MGGAC run on BaLaFeO4 (I4mm) finished: density of states within about 0.2 eV of the Fermi level = 0.096 states/eV per atom, spin polarisation near the Fermi level = -45.14 %, largest spin moment on one atom = 4.059 μB
HSE12s run on Ni2In (Fd-3m) finished: density of states within about 0.2 eV of the Fermi level = 0.680 states/eV per atom
GGA-PBEsol run on IrAgZn4Si2 (P-6m2), using the IrRhZn4Si2 cell parameters finished: density of states within about 0.2 eV of the Fermi level = 0.253 states/eV per atom
HSE03+SOC run on Sc2CuAl3 (R-3m) finished: density of states within about 0.2 eV of the Fermi level = 0.589 states/eV per atom
DFT-LDA run on ZrNiGe (P4/nmm) finished: density of states within about 0.2 eV of the Fermi level = 0.528 states/eV per atom
LAK run on ordered Mg3Al0.5Ga0.5 (P4/mmm), using the Mg6AlSn cell parameters finished: density of states within about 0.2 eV of the Fermi level = 0.397 states/eV per atom
BEEF-vdW run on HfPdCuGa2 (I-4m2), using the HfPdCuSi2 cell parameters finished: density of states within about 0.2 eV of the Fermi level = 0.621 states/eV per atom
r²SCAN+SOC run on MoPt3 (I4/mmm) finished: density of states within about 0.2 eV of the Fermi level = 0.758 states/eV per atom, mean Fermi velocity = 4.108 10⁵ m/s
rSCAN run on Ti3Sb (Pm-3m) finished: density of states within about 0.2 eV of the Fermi level = 1.343 states/eV per atom, mean Fermi velocity = 2.149 10⁵ m/s
DFT-LDA run on ordered CdSe0.25Te0.75 (P4/mmm) finished: density of states within about 0.2 eV of the Fermi level = 0.422 states/eV per atom
HSE run on Nb2Pt3 (I4/mmm), on the lattice of Hf2Pt3 finished: density of states within about 0.2 eV of the Fermi level = 0.712 states/eV per atom
GGA-PBEsol run on TaMoN2 (Cmc21) finished: density of states within about 0.2 eV of the Fermi level = 0.441 states/eV per atom, shear modulus (Hill average) = 211.9 GPa, Young's modulus (Hill average) = 533.2 GPa, Poisson's ratio (Hill average) = 0.258, longitudinal speed of sound in a polycrystal = 7.271 km/s, transverse speed of sound in a polycrystal = 4.152 km/s
N12 run on Ta4NbVC3 (P3m1) (remark: doubtful: the k-mesh, or the interpolation on it, may be too coarse) finished: density of states within about 0.2 eV of the Fermi level = 0.321 states/eV per atom
DFT-LDA run on VS (P-6m2) finished: density of states within about 0.2 eV of the Fermi level = 0.703 states/eV per atom, mean Fermi velocity = 3.683 10⁵ m/s
rev-vdW-DF2 run on Zr2Si3C5 (I-4m2), on the lattice of Ti2Si3C5 finished: density of states within about 0.2 eV of the Fermi level = 0.114 states/eV per atom
DFT-LDA run on NbMo (Imma) finished: density of states within about 0.2 eV of the Fermi level = 0.610 states/eV per atom, mean Fermi velocity = 6.637 10⁵ m/s
vdW-DF3-opt1 run on Mg2CdPd3Zn2 (Immm) finished: density of states within about 0.2 eV of the Fermi level = 0.280 states/eV per atom
r²SCAN run on Sc2GeTe (R-3m) finished: density of states within about 0.2 eV of the Fermi level = 0.138 states/eV per atom, Drude plasma energy (mean over directions) = 2.140 eV, Drude plasma energy (in the basal plane) = 2.181 eV, Drude plasma energy (along c) = 2.054 eV, resistivity times mean free path, ρλ (mean over directions) = 61.80 10⁻¹⁶ Ω m², resistivity times mean free path, ρλ (in the basal plane) = 59.81 10⁻¹⁶ Ω m²
r²SCAN+rVV10 run on 1T-TiS2, shear strain of +3.6% between the [1-100] and [11-20] directions finished: density of states within about 0.2 eV of the Fermi level = 0.077 states/eV per atom, energy relative to the unstrained cell = 4.822 meV/atom, shear stress = 2.212 GPa
r²SCAN run on B2 NiAl (Pm-3m), shear strain of +6.75% between the [001] and [110] directions finished: density of states within about 0.2 eV of the Fermi level = 0.403 states/eV per atom, mean Fermi velocity = 7.239 10⁵ m/s, energy relative to the unstrained cell = 23.59 meV/atom, shear stress = 9.341 GPa
HSE run on Ba2N2H (C2/c), +2% biaxial strain in the (001) plane finished: density of states within about 0.2 eV of the Fermi level = 0.153 states/eV per atom
HSE run on AgH (P63/mmc) finished: density of states within about 0.2 eV of the Fermi level = 0.079 states/eV per atom
r²SCAN run on YTi2N3 (I4/mmm), at 1.5 GPa finished: density of states within about 0.2 eV of the Fermi level = 0.400 states/eV per atom
mBEEF run on YAu2Al (Fm-3m), using the YAu2In cell parameters finished: density of states within about 0.2 eV of the Fermi level = 0.422 states/eV per atom, mean Fermi velocity = 8.372 10⁵ m/s